{"formula": "rhombohedral PbHgF6", "sg": "R-3", "xc": "HSE06 under pressure (with r2SCAN's cells and pressures)", "HSE06 volume deformation potential of the minimum direct band gap [eV]": -0.77}
{"formula": "rhombohedral InNbF6", "sg": "R-3", "xc": "HSE06 under pressure (with r2SCAN's cells and pressures)", "HSE06 volume deformation potential of the minimum direct band gap [eV]": 5.92}
{"formula": "RbCuCl2", "sg": "C2/c", "xc": "HSE06 under pressure (with r2SCAN+rVV10's cells and pressures)", "HSE06 volume deformation potential of the minimum direct band gap [eV]": -2.23}
{"formula": "Li3LuO3", "sg": "R-3c", "xc": "HSE06 under pressure (with r2SCAN's cells and pressures)", "HSE06 volume deformation potential of the minimum direct band gap [eV]": -2.37}
{"formula": "cubic Cs2ScInF6", "sg": "Fm-3m", "xc": "HSE06 under pressure (with r2SCAN's cells and pressures)", "HSE06 volume deformation potential of the minimum direct band gap [eV]": 3.25}